r²SCAN, with independent particles predicts that LiSc4Se5S (C2/m) has an imaginary part of the film's refractive index at 365 nm of 1.51 and a film n at 365 nm of 3.05.

r²SCAN, with independent particles gives ScNiAl2 intermetallic (Cmcm) an imaginary part of the film's refractive index at 365 nm of 2.30 and a film n at 365 nm of 2.40.

r²SCAN, with independent particles gives ScIrGe (P-62m) an imaginary part of the film's refractive index at 365 nm of 2.49 and a film n at 365 nm of 3.06.

r²SCAN+rVV10 with the gap of HSE06, with independent particles gives wurtzite GaP (P6_3mc) an imaginary part of the film's refractive index at 365 nm of 0.13 and a film n at 365 nm of 3.99.

r²SCAN with the gap of HSE06, with independent particles predicts that cubic Mg2Sn has an imaginary part of the film's refractive index at 365 nm of 4.41 and a film n at 365 nm of 2.52.

r²SCAN, with independent particles predicts that scandium selenide (Sc3Se4) (Cmmm) has an imaginary part of the film's refractive index at 365 nm of 1.20 and a film n at 365 nm of 2.62.

r²SCAN, with independent particles predicts that La2NI (P6_3/mmc) has an imaginary part of the film's refractive index at 365 nm of 0.68 and a film n at 365 nm of 2.54.

r²SCAN, with independent particles predicts that neodymium copper antimonide (NdCuSb2) (P4/nmm) has an imaginary part of the film's refractive index at 365 nm of 3.00 and a film n at 365 nm of 2.67.

r²SCAN, with independent particles gives Hf3Sn intermetallic (P6_3/mmc) an imaginary part of the film's refractive index at 365 nm of 2.48 and a film n at 365 nm of 2.56.

r²SCAN, with independent particles gives hafnium tantalum nitride (HfTa2N) (P4/nmm) an imaginary part of the film's refractive index at 365 nm of 1.95 and a film n at 365 nm of 2.18.

r²SCAN+rVV10, with independent particles gives barium copper sulfide (BaCu4S4) (P-3m1) an imaginary part of the film's refractive index at 365 nm of 1.02 and a film n at 365 nm of 2.67.

r²SCAN, with independent particles predicts that Pd3Ag8 intermetallic (C2/m) has an imaginary part of the film's refractive index at 365 nm of 2.24 and a film n at 365 nm of 1.58.

r²SCAN with the gap of HSE06, with independent particles predicts that Tl2Pt2O7 pyrochlore has an imaginary part of the film's refractive index at 365 nm of 0.53 and a film n at 365 nm of 4.00.

r²SCAN, with independent particles predicts that V6AlSn intermetallic (Pm-3) has an imaginary part of the film's refractive index at 365 nm of 3.14 and a film n at 365 nm of 2.45.

r²SCAN, with independent particles predicts that strontium zinc antimonide (SrZn2Sb2) (P-3m1) has an imaginary part of the film's refractive index at 365 nm of 2.96 and a film n at 365 nm of 3.46.

r²SCAN, with independent particles gives bilayer Ruddlesden-Popper Sr3Mo2O7 an imaginary part of the film's refractive index at 365 nm of 0.13 and a film n at 365 nm of 2.01.

r²SCAN, with independent particles predicts that calcium indium nitride (Ca2InN) (Cmcm) has an imaginary part of the film's refractive index at 365 nm of 2.04 and a film n at 365 nm of 2.00.

r²SCAN, with independent particles predicts that Sc6SbSe3 (P2_1/m) has an imaginary part of the film's refractive index at 365 nm of 1.62 and a film n at 365 nm of 2.18.

r²SCAN+U with the gap of HSE06, with independent particles predicts that sodium manganese oxide (Na2MnO3) (C2/m) has an imaginary part of the film's refractive index at 365 nm of 0.00 and a film n at 365 nm of 2.54.

r²SCAN, with independent particles predicts that Sc3Mo4 intermetallic (I4/mmm) has an imaginary part of the film's refractive index at 365 nm of 3.18 and a film n at 365 nm of 3.02.

r²SCAN, with independent particles predicts that strontium nitride (Sr2N) (R-3m) has an imaginary part of the film's refractive index at 365 nm of 1.13 and a film n at 365 nm of 1.87.

r²SCAN, with independent particles gives lanthanum rhodium germanide (La3Rh2Ge3) (Cmcm) an imaginary part of the film's refractive index at 365 nm of 2.31 and a film n at 365 nm of 2.35.

r²SCAN, with independent particles gives titanium chromium arsenide (TiCrAs2) (P-3m1) an imaginary part of the film's refractive index at 365 nm of 2.25 and a film n at 365 nm of 2.82.

r²SCAN, with independent particles predicts that CrB-type SrSi has an imaginary part of the film's refractive index at 365 nm of 2.26 and a film n at 365 nm of 2.85.